r²SCAN gives the As 3d photoelectron line of BeZnGe$_{2}$As$_{4}$ (I$\bar{4}$, no. 82) (reference: arsenic, in space group 166) a binding energy E$_{B}$ (E$_{VBM}$ = 0) of 40.71 eV, a chemical shift of the core level of -0.99 eV, an initial-state contribution to the core-level shift of -1.28 eV and a BE shift due to core-hole screening of 0.29 eV. r2SCAN+rVV10 and r2SCAN gives As2S5 (Fdd2) an elastic tensor component C$_{44}$ of 2.1 GPa, an elastic tensor component C$_{55}$ of 3.4 GPa and an elastic tensor component C$_{66}$ of 16.7 GPa. r²SCAN predicts that SrPd4B (Pnma) has an a-axis plasma energy of 4.2 eV, an ω$_{p}$ (E ∥ b) of 3.0 eV and a plasma energy along the c axis of 2.5 eV. r2SCAN+rVV10 gives Ga2Se2S (Imm2) a high-frequency edge of the phonon DOS of 424 cm-1, a highest zone-center longitudinal optical phonon frequency of 424 cm-1, an average phonon frequency of 183 cm-1, a Debye temperature from the mean phonon frequency of 351 K, a maximum phonon gap width Δω$_{max}$ of 94 cm-1 and an E$_{ZPE}$ of 34.0 meV atom⁻¹. r2SCAN+U gives BaNiO2 (Cmcm) (at 600 K) a cubic anharmonic force as a percentage of the harmonic force at classical thermal displacements of 24, a percentage contribution of four-phonon processes to the scattering of heat-carrying phonons of 21 and a coherences' conductivity κ$_{C}$ as a percentage of total lattice thermal conductivity of 9. HSE06 with spin–orbit coupling predicts that holes in the valence band of Y$_{3}$AlO$_{6}$ (R$\bar{3}$, no. 148) has a Seebeck coefficient S at T = 300 K and doping concentration 1e+18 cm⁻³ of 696 μV/K, a Seebeck coefficient S at T = 300 K and doping concentration 1e+19 cm⁻³ of 497 μV/K, a Seebeck coefficient S at T = 300 K and doping concentration 1e+20 cm⁻³ of 300 μV/K and a Seebeck coefficient S at T = 300 K and doping concentration 1e+21 cm⁻³ of 113 μV/K. HSE06 with spin–orbit coupling predicts that holes in La4Bi2O9 (P1) has a Seebeck coefficient S at T = 600 K and doping concentration 1e+18 cm⁻³ of 721 μV/K, a Seebeck coefficient S at T = 600 K and doping concentration 1e+19 cm⁻³ of 523 μV/K, a Seebeck coefficient S at T = 600 K and doping concentration 1e+20 cm⁻³ of 324 μV/K and a Seebeck coefficient S at T = 600 K and doping concentration 1e+21 cm⁻³ of 126 μV/K. r²SCAN predicts that SrTiSi$_{3}$O$_{9}$ (P$\bar{6}$c2, no. 188) (calculated at 600 K) has a phonon frequency below which 50% of the heat is carried for a grain size of 100 nm of 120 cm-1 and a phonon frequency below which 90% of the heat is carried for a grain size of 100 nm of 438 cm-1. HSE06 with spin–orbit coupling gives holes in CaBi2O6 (P42/mnm) a Seebeck coefficient S at T = 900 K and doping concentration 1e+18 cm⁻³ of 354 μV/K, a Seebeck coefficient S at T = 900 K and doping concentration 1e+19 cm⁻³ of 543 μV/K, a Seebeck coefficient S at T = 900 K and doping concentration 1e+20 cm⁻³ of 352 μV/K and a Seebeck coefficient S at T = 900 K and doping concentration 1e+21 cm⁻³ of 167 μV/K. r²SCAN predicts that Ba$_{3}$Ir(CN)$_{3}$ (P6$_{3}$/m, no. 176) has a Froehlich coupling parameter of the electron polaron of 1.92, a polaron binding energy E$_{pol}$ (electron) of 58 meV, an effective mass of the electron polaron of 0.92 m0, a hole Fröhlich parameter α$_{h}$ of 3.08, a binding energy of the hole polaron of 97 meV and a hole polaron effective mass of 3.6 m0. r2SCAN+U and HSE06 gives Ca2V3O8 (C2/m) a frequency of the strongest IR mode of 556 cm-1, a maximum IR mode intensity of 2820 km/mol, a total IR intensity of 14936 km/mol and a max. polar LO freq. of 849 cm-1. r2SCAN+U and HSE06 gives Li$_{2}$FeBr$_{4}$ (Cmmm, no. 65) a max. polar LO freq. of 318 cm-1.